DFT results

Task: estimate the PBEsol+DMFT at 600 K with a fixed double counting result for FeAsSe (space group Pmn21) (double counting: fixed, kelvin: 600).
Answer: magnetic-ion contribution to the states at the poorer edge of the DMFT gap (0 if there is no gap or a wide band sets it) 0.0 %